DFT results

In the lab, CuGaTe2 (I-42d) shows a formation enthalpy of -168.2 kJ/mol.
Task: estimate the DFT-PBEsol result for chalcopyrite CuGaTe2 in I-42d.
Answer: formation energy -0.24 eV per atom

Q: What does PET-OMat-S (machine-learned potential) give for Zr3Ge3N8 in R3?
A: The elastic constant C44 is 61.91 GPa, the Poisson's ratio (Hill average) is 0.304, the longitudinal speed of sound in a polycrystal is 5.902 km/s, the transverse speed of sound in a polycrystal is 3.132 km/s and the elastic Debye temperature is 440.3 K.

Q: What does PET-MAD-S 1.6 (machine-learned potential) give for In3GaP3As in Pmm2?
A: The volume is 24.9 Å³ per atom.

Q: What does DFT-PBEsol give for Li2InPb in Fm-3m (+3% biaxial strain in the (001) plane)?
A: The energy relative to the unstrained cell is 4.455 meV/atom and the mean in-plane stress, positive in tension is 1.038 GPa.

Task: estimate the DFT-PBE result for BaSrZr2O6 in Amm2 (+1.5% biaxial strain in the (010) plane) (remark: doubtful).
Answer: energy relative to the unstrained cell 5.227 meV/atom

Task: estimate the HSE06@PBE result for CdZnS2 in P3m1.
Answer: calculated smallest direct gap 2.444 eV

Task: estimate the DFT (LDA) result for AlP in P-6m2.
Answer: density of states within about 0.2 eV of the Fermi level 0.177 states/eV per atom, mean Fermi velocity 4.206 10⁵ m/s, elastic constant C11 134.8 GPa, elastic constant C12 171.6 GPa, elastic constant C13 34.22 GPa and elastic constant C33 31.95 GPa

Q: What does DFT-PBE give for W4GaS8 in F-43m (-0.75% biaxial strain in the (001) plane)?
A: The energy relative to the unstrained cell is 1.121 meV/atom and the mean in-plane stress, positive in tension is -1.290 GPa.